| Compound | Space group | System | Functional | Result |
|---|---|---|---|---|
| TaVW<sub>4</sub>(1 1 0) surface | P4/mmm, tetragonal | film thickness 8.9 Å | DFT (r2SCAN) | specific surface energy 3.3 J m⁻² |
| K<sub>2</sub>Na<sub>3</sub>AuO<sub>4</sub> | C2/m, monoclinic | - | DFT (LDA) | theoretical maximum gap around the Fermi energy 1.657 eV; theoretical highest occupied to lowest unoccupied eigenvalue gap 1.657 eV |